Calculated properties

Crystal & Space group & Case & Method & Remark & Result \\
\hline
the gas-phase abstraction Ta(CH3O)5 + F → Ta(CH3O)4(HCHO) + HF & - & - & ωB97M-V//ωB97X-D3(BJ) & this method missed its lab check on transition metals' reaction enthalpies & 298 K reaction enthalpy -169.9 kJ mol⁻¹; Gibbs free energy of reaction at 100 °C and 1 bar -178.3 kJ mol⁻¹; Gibbs free energy of reaction at 200 °C and 1 bar -180.8 kJ mol⁻¹; Gibbs free energy of reaction at 300 °C and 1 bar -183.4 kJ mol⁻¹; Gibbs free energy of reaction at 400 °C and 1 bar -186.1 kJ mol⁻¹ \\
SiHMe3 adsorbed on bare bixbyite Y2O3(111) & - & coverage 0.52 per nm², reacted: split into SiC3H9 (on O) and H (on Y), 1 Si-H bond opened & r2SCAN+rVV10 & not checked against measurements; other products may be lower & ΔE$_{ads}$, reactive, from the gas phase (exothermic < 0) -2.10 eV \\
amorphous MgSiO3 & - & reaction Mg-O + NH3 → Mg-NH2 + H-O of one molecule with one Mg-O bond, at one 1.91 Å bond picked for a low transition state, with the attacked Mg bonded to 5 O, and the leaving O to 1 Si and 2 Mg at angles of 88° and 170° to the bond, with the molecule beside it, before it reacts & r2SCAN+rVV10 & a learned potential made the glass; other bonds change too & Bader effective charge of the Mg being attacked 1.72 e; net atomic charge of the leaving O from Bader analysis -1.64 e; Bader effective charge of the N atom originating from the molecule -1.32 e; QTAIM charge of the transferred H atom 0.47 e \\
α-cristobalite SiO$_{2}$(101) slab terminated by 4.9 single Si–OH groups per nm² of surface & - & etch step (*NH)2(*O)SiF + HF(g) + H2O(g) → (*NH)2SiF2 + *OH + H2O(g) (HF breaking the Si-O back bond, with H2O as the proton's relay; NH in place of two of the site's O neighbours), simulation box with 1.63 nm² in-plane area & transition-state theory on HSE06-D3(BJ)//r2SCAN+rVV10 with a CCSD(T) cluster correction & r2SCAN+rVV10 missed its lab check on barriers; a lower path may exist & log10 of the rate constant in s⁻¹ for passage from the adsorbed state through the TS at 25 °C -22.3; log10 of the rate constant in s⁻¹ for passage from the adsorbed state through the TS at 250 °C -8.0; log10 of the rate constant in s⁻¹ for passage from the adsorbed state through the TS at 600 °C -0.5 \\
isolated slab with 3 metal-atom layers built from bulk ferroelectric Pca21 Hf$_{0.5}$Zr$_{0.5}$O$_{2}$ in the (100) orientation & - & polar axis: c, ordering: alternate Hf and Zr planes, adsorbates: none & r2SCAN on r2SCAN+rVV10 geometries & not checked against measurements & relative energy of the parent bulk polymorph, referenced to bulk monoclinic P21/c 54.6 meV per cation \\
Al2 Cu1 & I4/mcm & niobium substituting for copper (Nb$_{\mathrm{Cu}}$) & RPBE on r2SCAN geometries & not checked against measurements & defect formation energy of dissolved Nb, chemical potentials fixed by bulk Nb and bulk Cu 1.57 eV \\
Ge at the Ir Σ3 (112)[1-10] symmetric tilt GB (fcc) & - & solute on the Ir site 1.4 Å away from the interface plane, boundary area of 0.72 nm² per solute atom & r2SCAN & this method missed its lab check & solute binding energy relative to a substitutional site in bulk Ir, negative if bound -0.47 eV \\
IrO2 & P42/mnm & dissolved Li, rich limits set by the pure elements or spontaneous vacancies, ignoring other compounds & RPBE on r2SCAN geometries & the same calculation in r2SCAN missed its lab check; this route is in doubt & equilibrium E$_{a}$ for Ir-vacancy-assisted diffusion from the ground-state site, Ir-rich 5.94 eV; activation energy for Ir-vacancy-mediated diffusion at equilibrium under O-rich conditions, referenced to the most stable site 4.11 eV \\